* amorphous Al₂O₃ surface with an OH density of 7.2 nm⁻², reaction O-H* + SiH2Cl2 → O-SiH2Cl* + HCl, simulation cell cross-section 1.11 nm²: ωB97M-V//r²SCAN+rVV10 (remark: r2SCAN+rVV10 missed its lab check on barriers; a lower path may exist; an adduct forms first, over the path's highest saddle; one patch of a glass that a learned potential made; the saddle covers only part of the step; the slab has a lower form) transition-state energy of an earlier step on adsorption (relative to the separated reactants) -0.46 eV